Calculated properties

three-coordinate oxygen vacancy neighboring tin and scandium in the polar HfO2 polymorph at a relative chemical potential Δμ(O) of −2 eV by VASP (PBEsol, Makov-Payne) -> energy depth of the first captured electron 2.50 eV, vertical trap depth of the first electron 3.69 eV, effective correlation energy U -0.285 eV
fourfold vacancy beside Ti and La in ZrO2 at Δμ(O) = −4.15 eV by VASP (PBEsol, Makov-Payne) -> energy depth of the first captured electron 0.792 eV, E_relax for the first trapped electron 0.950 eV
fourfold vacancy beside Sn and Al in Y2O3 at Δμ(O) = −4 eV by VASP (PBEsol, Makov-Payne) -> energy depth of the first captured electron 2.52 eV, vertical trap depth of the first electron 3.83 eV